DFT results

Within DFT (LDA), Zn₂AsBr (space group P3m1) (remark: doubtful) is found to have a C44 of 8.69 GPa and a Poisson's ratio (Hill) of 0.437. Sr₃HfTi₂O₉ (space group P3̄m1) was studied in MACE-MPA-0 (machine-learned potential), where its C44 equals 105.4 GPa. MoVC₂ (space group R3̄m) was studied in PET-OMat-S (machine-learned potential), where its C44 equals 202.9 GPa, its Poisson's ratio (Hill) equals 0.237, its vL (polycrystal) equals 8.537 km/s, its transverse elastic wave velocity in the polycrystal equals 5.012 km/s and its θD from the mean sound velocity equals 775.4 K. rhombohedral perovskite cesium germanium tribromide was studied in PET-OMAD-S (machine-learned potential), where its C44 equals 10.88 GPa, its Poisson's ratio (Hill) equals 0.220, its vL (polycrystal) equals 2.424 km/s, its transverse elastic wave velocity in the polycrystal equals 1.452 km/s and its θD from the mean sound velocity equals 148.4 K.